DFT results

MnRb2CsO4 (space group I-4), on the lattice of CsRb2ReO4 by HSE06 → lowest optical-branch frequency at the BZ center (negative for an imaginary mode) -101.7 cm^-1
Sn2Se3 (space group R-3m) by r2SCAN+rVV10 → lowest optical-branch frequency at the BZ center (negative for an imaginary mode) 44.06 cm^-1
AgAu2 (space group Immm) by EAM (force field) → lowest optical-branch frequency at the BZ center (negative for an imaginary mode) 68.94 cm^-1
Zn2RuY2 (space group I4/mmm) by PET-OMat-S (machine-learned potential) → lowest optical-branch frequency at the BZ center (negative for an imaginary mode) 75.64 cm^-1
SnSr6GeNF (space group F-43m) by r2SCAN → lowest optical-branch frequency at the BZ center (negative for an imaginary mode) -38.12 cm^-1
CdBePo2 (space group Pmn21) by PBEsol → lowest optical-branch frequency at the BZ center (negative for an imaginary mode) 21.32 cm^-1
FeNbTa (space group Imma) by MACE-MPA-0 (machine-learned potential) → lowest optical-branch frequency at the BZ center (negative for an imaginary mode) 28.91 cm^-1
Hg3Cd4S6Se (space group R3m) by r2SCAN → lowest optical-branch frequency at the BZ center (negative for an imaginary mode) 14.85 cm^-1
ZnK2Cs2P2 (space group R-3m), +1.5% biaxial strain in the (11-20) plane by r2SCAN → lowest optical-branch frequency at the BZ center (negative for an imaginary mode) 39.95 cm^-1, orientationally averaged electronic relative permittivity εr,∞ 4.452, polarization-averaged long-wavelength refractive index 2.110
Ca3Zn2Ga (space group P4/mmm) by WC → lowest optical-branch frequency at the BZ center (negative for an imaginary mode) 89.20 cm^-1
Ba3STe2 (space group I4/mmm) by PET-OMat-S (machine-learned potential) → lowest optical-branch frequency at the BZ center (negative for an imaginary mode) 31.92 cm^-1
Mn3Nb2V (space group P4/mmm) by PET-OMat-S (machine-learned potential) → lowest optical-branch frequency at the BZ center (negative for an imaginary mode) 98.28 cm^-1
TlYGeCl6 (space group P312), on the lattice of YTlGeBr6 by r2SCAN → lowest optical-branch frequency at the BZ center (negative for an imaginary mode) -51.21 cm^-1, orientationally averaged electronic relative permittivity εr,∞ 3.049, polarization-averaged long-wavelength refractive index 1.746, birefringence n∥ − n⊥ relative to the optic axis -0.128
N3Cl (space group Cmc21), at 2 GPa by PET-OMAD-S+D3(BJ) (machine-learned potential) (remark: doubtful: it relaxed to a cell whose proportions differ from the given one's by over 8%) → lowest optical-branch frequency at the BZ center (negative for an imaginary mode) 86.72 cm^-1
In2AlAs2Bi (space group Cm) by PET-OMat-S (machine-learned potential) → lowest optical-branch frequency at the BZ center (negative for an imaginary mode) 36.76 cm^-1, directionally averaged lattice thermal conductivity κL at 300 K 4.216 W/mK, Tr(κL)/3 at 300 K with zero isotopic mass variance 4.218 W/mK
HgSc2Se2Te2 (space group C2), on the lattice of HgGa2Se2Te2 by r2SCAN → lowest optical-branch frequency at the BZ center (negative for an imaginary mode) 22.64 cm^-1
Al5PAs2Sb2 (space group Imm2) by HSE06 → lowest optical-branch frequency at the BZ center (negative for an imaginary mode) 59.84 cm^-1
Ir3CoSb4Te4 (space group R3), +2.4% biaxial strain in the (0001) plane by HSE06 → lowest optical-branch frequency at the BZ center (negative for an imaginary mode) 91.73 cm^-1
BaCdLa2O5 (space group Immm), on the lattice of BaMgLa2O5 by r2SCAN → lowest optical-branch frequency at the BZ center (negative for an imaginary mode) -210.1 cm^-1, orientationally averaged electronic relative permittivity εr,∞ 4.448, polarization-averaged long-wavelength refractive index 2.109
PtSnHfSe6 (space group R3) by HSE06+D3(BJ) → lowest optical-branch frequency at the BZ center (negative for an imaginary mode) 23.14 cm^-1
Au2HgSiS2Se2 (space group C2) by PBEsol → lowest optical-branch frequency at the BZ center (negative for an imaginary mode) 34.36 cm^-1, orientationally averaged electronic relative permittivity εr,∞ 9.974, polarization-averaged long-wavelength refractive index 3.158
SnSTe (space group C2/m), +1.6% biaxial strain in the (100) plane by rVV10 → lowest optical-branch frequency at the BZ center (negative for an imaginary mode) 50.65 cm^-1
Sn2CdZnP2As2 (space group C2), +3% uniaxial strain along [001] by r2SCAN → lowest optical-branch frequency at the BZ center (negative for an imaginary mode) 62.08 cm^-1
SnAg2BeTe4 (space group I-42m), +0.75% shear strain between [100] and [001] by PET-OMAD-S (machine-learned potential) → lowest optical-branch frequency at the BZ center (negative for an imaginary mode) 41.05 cm^-1
Sc3Cu3SiSe8 (space group P-4) by r2SCAN → lowest optical-branch frequency at the BZ center (negative for an imaginary mode) 38.32 cm^-1
GaBNAs (space group P-6m2) by SevenNet-0+D3(BJ) (machine-learned potential) (remark: doubtful: it relaxed to a cell whose proportions differ from the given one's by over 8%) → lowest optical-branch frequency at the BZ center (negative for an imaginary mode) -231.8 cm^-1
Re3Si4 (space group I4/mmm), at 4 GPa by PET-MAD-S 1.6 (machine-learned potential) → lowest optical-branch frequency at the BZ center (negative for an imaginary mode) 83.28 cm^-1
ZrRu2Zn (space group P4/mmm) by BLYP → lowest optical-branch frequency at the BZ center (negative for an imaginary mode) 73.44 cm^-1
Rb2NaZrOF5 (space group I4mm) by SevenNet-l3i5 (machine-learned potential) → lowest optical-branch frequency at the BZ center (negative for an imaginary mode) -28.39 cm^-1
Al2Na2SSe3 (space group C2), on the lattice of Ag2Al2SSe3 by PBEsol → lowest optical-branch frequency at the BZ center (negative for an imaginary mode) 11.57 cm^-1, orientationally averaged electronic relative permittivity εr,∞ 4.689, polarization-averaged long-wavelength refractive index 2.165
PdNiV4 (space group Cmmm), +3% biaxial strain in the (001) plane, other dimensions held by PBEsol → lowest optical-branch frequency at the BZ center (negative for an imaginary mode) 75.13 cm^-1
antimonselite (Sb2Se3), -3% biaxial strain in the (010) plane by HSE06+D3 → lowest optical-branch frequency at the BZ center (negative for an imaginary mode) 18.42 cm^-1